| formula | case | functional | remark | NQCC C_Q for ²H [MHz] | EFG asymmetry parameter η |
|---|---|---|---|---|---|
| a-GaZnO (Ga:Zn = 1:2) | H atom (neighbours Zn at 1.60 Å (which has 3 O), Zn at 1.78 Å (2 O); nearest O at 2.85 and 2.91 Å) at an O vacancy holding two H (charge 0; as two H on metals; the missing O was bonded to 4 Zn; nearest metals Zn at 1.6 Å, Zn at 1.8 Å, Zn at 2.3 Å, Zn at 2.6 Å and Zn at 3.4 Å) | HSE06 on r2SCAN geometries | such values missed their lab check, which had only other elements; a learned potential made the glass | 0.064 | 0.37 |
| a-InGaO (In:Ga = 1:1) | H atom (neighbours Ga at 1.64 Å (which has 3 O), In at 1.85 Å (3 O); nearest O at 2.69 and 2.73 Å) at an O vacancy holding one H (charge -1; as H on metal; the missing O was bonded to 1 In and 2 Ga; nearest metals Ga at 1.7 Å, In at 2.0 Å, Ga at 3.0 Å, Ga at 3.5 Å and Ga at 3.5 Å) | HSE06 on r2SCAN geometries | such values missed their lab check, which had only other elements; a learned potential made the glass; it may ionize in a larger cell; metals trap two of the electrons, and in HSE06 such forms are almost never as stable as charge +1; includes a lasting rearrangement of the glass | 0.087 | 0.25 |
| In-Ga-Zn oxide (amorphous, 2:1:3 metal atomic ratio) | H atom (neighbours Zn at 1.87 Å (which has 4 O), In at 1.88 Å (5 O), Zn at 2.08 Å (4 O), Zn at 2.17 Å (4 O); nearest O at 2.35 and 2.40 Å) at interstitial H (charge -1; as H on metal; nearest metals Zn at 1.9 Å, In at 1.9 Å, Zn at 2.1 Å, Zn at 2.2 Å and In at 3.4 Å) | LAK on r2SCAN geometries | such values missed their lab check, which had only other elements; a learned potential made the glass; usually not the lowest form at this charge; includes a lasting rearrangement of the glass | -0.027 | 0.75 |
| a-GaZnO (Ga:Zn = 5:1) | H atom (neighbours Ga at 1.63 Å (which has 4 O), Ga at 1.65 Å (4 O); nearest O at 2.38 and 2.38 Å) at interstitial H (charge -1; as H on metal; nearest metals Ga at 1.6 Å, Ga at 1.6 Å, Ga at 2.9 Å, Ga at 3.0 Å and Ga at 3.3 Å) | DFT-r2SCAN | such values missed their lab check, which had only other elements; a learned potential made the glass; usually not the lowest form at this charge | 0.124 | 0.03 |